Computed values

Calculations on a two-dimensional crystal of TiMoTe3Se with MACE-MPA-0 (machine-learned potential) (remark: doubtful: it relaxed to a cell whose proportions differ from the given one's by over 8%) yield an alloy formation energy referenced to the corresponding TiMoSe4 and TiMoTe4 sheets of 13.31 meV atom⁻¹.